FrSbS3 (P21)
functional: r2SCAN+rVV10
ρ: 4.49 g/cm3
signed distance to the hull of all other phases (positive above): 43 meV atom⁻¹

MgNiIr5CdB2 (P2/m)
functional: HSE06
ρ: 14.98 g/cm3
signed distance to the hull of all other phases (positive above): 40 meV atom⁻¹

ReMn3Co8Ge4 (Pm-3m)
functional: r2SCAN
volume: 11.8 Å³ per atom

TlZr4O2N3 (R-3m)
functional: r2SCAN
formation energy from the elements: -2.14 eV atom⁻¹

LiYCuAl (F-43m)
functional: r2SCAN
modulus of rigidity (G): 50 GPa
Young modulus: 122 GPa

cubic SrVO3 (Pm-3m), (211) surface
functional: r2SCAN
electron work function: 3.89 eV

La2Al4O9 (Pbam)
functional: r2SCAN
net magnetic moment μ: 0.00 μ_B/atom

SnGeTeS (R3m)
functional: r2SCAN+rVV10
calculated energy band gap: 0.49 eV

Cs3RbPtTe (Pmn21), (111) face
functional: r2SCAN+rVV10
surface energy per unit area: 0.29 J m⁻²

Eu4ZrN4 (C2/m)
functional: r2SCAN
K_0: 80 GPa

Zr3CTe (Cmcm)
functional: r2SCAN
volume: 18.9 Å³ per atom

Hf7Pd35Te12 (I4/mmm), (001) face
functional: r2SCAN
electron work function: 4.54 eV